a-Si0.89La0.11O1.39N0.37 by r2SCAN+rVV10 (remark: a learned potential made the glass) => density 2.981 g/cm³, Young's modulus 92.8 GPa, mean coordination of the cations 4.21, mean bond length 1.789 Å, formation energy -2.59 eV/atom
W64Mo36 amorphous alloy by r2SCAN (remark: a learned potential made the glass) => density 15.45 g/cm³, mean coordination 12.9, mean bond length 2.889 Å, formation energy 0.407 eV/atom
Fe73B22P5 amorphous alloy by r2SCAN (remark: a learned potential made the glass) => density 7.158 g/cm³, mean coordination 12.1, mean bond length 2.456 Å, formation energy -0.0370 eV/atom
amorphous Ge35Se45Te20 by r2SCAN+rVV10 (remark: a learned potential made the glass) => density 4.654 g/cm³, Young's modulus 19.2 GPa, mean coordination 2.69, mean bond length 2.470 Å, formation energy -0.116 eV/atom
a-La2O3–Nb2O5–ZrO2–Bi2O3 (25 mol% La2O3, 21.9 mol% Nb2O5, 43.8 mol% ZrO2, 9.4 mol% Bi2O3) by r2SCAN+rVV10 (remark: a learned potential made the glass) => density 5.969 g/cm³, Young's modulus 88.6 GPa, mean coordination of the cations 6.39, mean bond length 2.253 Å, formation energy -3.24 eV/atom
a-TiO2-Ta2O5-GeO2 (molar ratio 81.9:6.4:11.7) by r2SCAN+rVV10 (remark: a learned potential made the glass) => density 4.600 g/cm³, Young's modulus 112 GPa, mean coordination of the cations 5.52, mean bond length 1.927 Å, formation energy -3.09 eV/atom
a-Al2O3–CaO–SiO2 (47.1 mol% Al2O3, 39.7 mol% CaO, 13.2 mol% SiO2) by r2SCAN+rVV10 (remark: a learned potential made the glass) => density 2.883 g/cm³, Young's modulus 99.2 GPa, mean coordination of the cations 4.67, mean bond length 1.975 Å, formation energy -3.25 eV/atom
amorphous Si64Al30Ti6 oxynitride with 7% N by a learned potential => density 2.450 g/cm³, number density 71.80 atoms/nm³, mean coordination of the cations 4.097
a-Al2O3–TiO2–HfO2–Y2O3 (21.4 mol% Al2O3, 39 mol% TiO2, 31.2 mol% HfO2, 8.4 mol% Y2O3) by r2SCAN+rVV10 (remark: a learned potential made the glass) => density 5.412 g/cm³, Young's modulus 143 GPa, mean coordination of the cations 5.63, mean bond length 2.011 Å, formation energy -3.46 eV/atom
amorphous Ge40Se39Te21 by r2SCAN+rVV10 (remark: a learned potential made the glass) => density 4.792 g/cm³, Young's modulus 21.8 GPa, mean coordination 2.78, mean bond length 2.499 Å, formation energy -0.0987 eV/atom
a-Te64S25Ge11 by r2SCAN+rVV10 (remark: a learned potential made the glass) => density 4.863 g/cm³, Young's modulus 18.5 GPa, mean coordination 2.34, mean bond length 2.584 Å, formation energy -0.00316 eV/atom
Fe61P21Co18 amorphous alloy by r2SCAN (remark: a learned potential made the glass) => density 7.312 g/cm³, mean coordination 12.2, mean bond length 2.545 Å, formation energy -0.127 eV/atom